wurtzite AlN (P63mc), Y on Al's site, charge +1, spin 1/2, about Cs symmetry, nucleus: Al with 4 N at 1.85 to 1.96 Å, 1.96 Å from the atom with the most spin by HSE06 hybrid DFT → ²⁷Al C_Q 11.5 MHz, asymmetry parameter of the electric-field-gradient (EFG) tensor 0.41, net spin within the atom's Voronoi cell -0.002 electrons, s contribution to the site's PAW-sphere spin magnetisation -0.002 electrons, integrated p spin density inside the atomic PAW sphere -0.004 electrons, d-orbital spin population in the atom's PAW sphere 0.003 electrons
corundum (alumina), Si dopant on an Al site next to a Hf dopant on an Al site, charge -1, spin 1/2, about C3 symmetry, nucleus: Al with 6 O at 1.78 to 1.99 Å, 3.0 Å from the atom with the most spin, mean of 3 alike by HSE06 hybrid DFT (remark: this charge is never the stable one) → ²⁷Al C_Q -5.57 MHz, asymmetry parameter of the electric-field-gradient (EFG) tensor 0.50, net spin within the atom's Voronoi cell 0.003 electrons, s contribution to the site's PAW-sphere spin magnetisation 0.001 electrons, integrated p spin density inside the atomic PAW sphere 0.001 electrons